First-principles data

Calculations on a sheet of Mo2SSeTe2 (space group C2/m) (2 layers) with HSE06+D3 yield a computed minimum direct band gap of 1.738 eV. Calculations on orthorhombic Al3PAs2(1 0 0) surface (space group Cmc21) (11.9 Å thick film) with r2SCAN yield a computed minimum direct band gap of 2.078 eV. With HSE06, we obtain for Ag2SnSe3 (space group Fdd2) a computed minimum direct band gap of 0.306 eV. Calculations on a 2D sheet of monoclinic CaPb2O2Cl2 (space group C2/m) (2 layers thick) with vdW-DF3-opt2 yield a computed minimum direct band gap of 2.723 eV. Calculations on triclinic NaIBr3(0 0 1) surface (space group P-1) (16.1 Å thick film) with N12-SX yield a computed minimum direct band gap of 2.753 eV. With HSE12s, we obtain for the (010) surface of RuAgO4 (space group P-1) (4.8 Å film) (remark: doubtful) a computed minimum direct band gap of 0.304 eV. Calculations on a (10-10) film of GaF3 (about 7 Å thick) with LDA yield a computed minimum direct band gap of 3.888 eV. Calculations on the (110) surface of Ca3Al2Ge4 (space group C2/m) (3.8 Å film) with HSE06 yield a computed minimum direct band gap of 0.601 eV.